DFT (PBE) predicts that Hg1 Se1 Te1 Zn1 [R3m, rhombohedral] has a lowest zone-center optical phonon frequency (negative if imaginary) of 27.42 1/cm. DFT (PBEsol) predicts that substitutional carbon on the nitrogen site (site 3 of 5) in Ga6 N5 P1 [Cm, monoclinic] (1 in every 10 substituted) has a computed ε(lowest unoccupied) − ε(highest occupied) of 0.000 eV. optB88-vdW gives the Ir1 Si2 Ti1(010) surface [Pmc2$_1$, orthorhombic] (d$_{slab}$ = 13.9 Å) a DOS within ~0.2 eV of E$_F$ of 0.635 states/eV per atom. DFT-LDA predicts that TiPd3Si3Ge [Pm] (remark: doubtful: it includes the strain energy of another functional's geometry) has a formation energy of -0.52 eV/atom.